tetragonal Li2Sn5 (P4/mbm) by r2SCAN (remark: doubtful: it includes the strain energy of another functional's geometry) => formation energy per atom -0.16 eV atom⁻¹
orthorhombic Mg2ZnO3 (Cmc2_1) by MACE-MPA-0 (machine-learned potential) => formation energy per atom -2.37 eV atom⁻¹